| formula | system | theory | remark | initial-state Zn 1s core-level binding energy shift relative to the Zn average in the defect-free film [eV] | initial-state Zn 1s core-level binding energy shift relative to the same atom in the defect-free structure [eV] |
|---|---|---|---|---|---|
| amorphous In-Zn-O with In:Zn = 1:3 | Zn atom (bonded to 4 O; 3.28 Å from the defect) at an O vacancy (charge +2; the missing O was bonded to 2 In and 2 Zn; nearest metals In at 1.6 Å, Zn at 2.8 Å, In at 2.8 Å, Zn at 3.2 Å and Zn at 3.2 Å) | r2SCAN | not checked against measurements; a learned potential made the glass; includes a lasting rearrangement of the glass; without the cell's charged background, about 0.2 eV higher per unit of positive charge; with the core hole its sign may differ | 0.42 | 0.23 |